First-principles data

Compound  Symmetry  Case  Theory  Remark  Result
LaPdSi  No. 109  -  DFT (LDA)  doubtful: it includes the strain energy of another functional's geometry  formation energy -0.92 eV/atom
Zr2TaTe6  C2/m  -  r2SCAN+D3(BJ)  -  density of states within about 0.2 eV of the Fermi level 0.433 states/eV per atom
Ni3ZnAl2  No. 123  -  r2SCAN+rVV10  -  volume 11.6 Å³/atom
Ba2Zn (101)  No. 140  13.7 Å film  DFT-HSE06  -  computed band gap 0.00 eV
MnZnTi2O6  No. 146  -  BLYP  -  largest spin moment on one atom 4.306 μB
CrB-type NiB  -  Al-on-Ni substitution, 1 in 12  DFT (LDA)  -  density of states within about 0.4 eV of the Fermi level 0.395 states/eV per atom
hexagonal Pt2Si  -  Ge-on-Si substitution (site 1 of 2), 5.56% Ge  DFT-r2SCAN  doubtful: the cells may differ in a second way, such as a distortion that only some of them made, so their differences needn't come from the stated change  density of states within about 0.4 eV of the Fermi level 0.187 states/eV per atom
MgY6Ru5  No. 71  -  DFT-r2SCAN  -  formation energy -0.30 eV/atom
YZrN2 (10-10)  No. 166  9.5 Å film  DFT-r2SCAN  -  work function 3.71 eV
GaAl3Sb4  No. 38  -  TPSSh  -  computed widest gap near the Fermi level 1.056 eV; computed gap between filled and empty levels 1.056 eV
MgV2Cl6  No. 12  2D form, 1 layer  DFT (LDA)  not the ground state  electron affinity 3.61 eV
SrPbH6  No. 148  -  MS2  doubtful: so small a gap may close between the k-points  computed band gap 0.08 eV